Calculations on NiTi2 in I4/mcm, No. 140 (in the unit cell of Hf2Ni) with r2SCAN+SOC yield an average DOS within approximately ±0.2 eV of the Fermi level of 1.741 states/eV per atom. With v2-sregTM, we obtain for ordered Ba0.5Sr1.5Zn in P4mm, No. 99 (ε_[001] = +2%, uniaxial) an average DOS within approximately ±0.2 eV of the Fermi level of 0.880 states/eV per atom.